Simulation summary

gaseous SbH2(vinyl), name: dihydrido(vinyl)antimony by CCSD(T)//ωB97X-D3(BJ) (remark: not checked against measurements) => IE_v 9.29 eV, adiabatic ionisation energy to the rearranged cation 7.57 eV
gaseous CoO(OH), name: hydroxooxocobalt by CCSD(T)//ωB97X-D3(BJ) (remark: not checked against measurements) => IE_v 10.88 eV, EA_vert 2.31 eV, adiabatic electron affinity (AEA) 2.36 eV, anion VDE 2.60 eV
gaseous HfCl4(NCMe), name: (acetonitrile)tetrachlorohafnium by PBE0-D3(BJ)//ωB97X-D3(BJ) (remark: not checked against measurements) => IE_v 10.31 eV, AIE 9.44 eV, EA_vert 0.44 eV, adiabatic electron affinity (AEA) 1.36 eV, anion VDE 3.00 eV
gaseous BH3(NHMe2), name: (dimethylamine)trihydridoboron by ωB97M-V//ωB97X-D3(BJ) (remark: not checked against measurements) => IE_v 10.38 eV, AIE 8.85 eV